formula; symmetry; system; method; remark; density of electronic states g(E) within roughly 0.2 eV on either side of the Fermi level [states/eV per atom]
MgSc2Au4In; R-3m; (11-20) surface, t_film = 4.7 Å; AM05; -; 0.660
Pd2AuBi; -; (110) film, about 9 Å thick, with Cu for the outermost Au; DFT (PBEsol); doubtful; 0.491
Zr2PtGe; P21/m; (010) surface, t_film = 3.9 Å; HISS+SOC; -; 0.717
W4Mo2C3; Cm; -; hybrid DFT (HSE06); -; 0.479
VHf3NbC5; -; (010) thin film, approximately 9 Å thick, indexed in the ordered unit cell, with Ta on the outermost Nb sites; DFT (PBEsol); -; 0.227
Y3ScAg2; P4/mmm; (110) surface, t_film = 5.0 Å; hybrid DFT (HSE06); -; 0.846
SrInP; P4/nmm; (100) surface, 8.6 Å film; DFT (r2SCAN); -; 0.312
Ba2Au2SnAs; P-6m2; (11-20) surface, t_film = 6.9 Å; hybrid DFT (HSE06); -; 0.670